Task: estimate the LAK on r²SCAN geometries result for an O atom (bonded to 1 In and 2 Ga at 1.85 to 2.19 Å) (the higher in coupling of 2 such) in amorphous InGaZnO4 (cooled at 3 K/ps) (defect-free, quenched sample 5) (remark: such values missed their lab check; a learned potential made the glass).
Answer: quadrupole coupling C_Q of ¹⁷O 5.32 MHz